| crystal | symmetry | functional | calculated band gap [eV] |
|---|---|---|---|
| SnWTe4 | P-6m2 | rev-vdW-DF2 | 0.00 |